Calculated properties

compound & space group & system & method & result \\
\hline
AgCu$_8$In$_3$ & P3m1 & Ge substituting for In (next to 3 Ag, 12 Cu and 1 In), 1 in every 9 substituted & DFT-PBEsol & energy of substitution 0.58 eV \\
LuRhSn & P31m & neutral Lu-on-Rh antisite (next to 6 Lu and 3 Sn), 27-atom cell & DFT-HSE06 & density of states within about 0.4 eV of the Fermi energy 0.372 states/eV per atom \\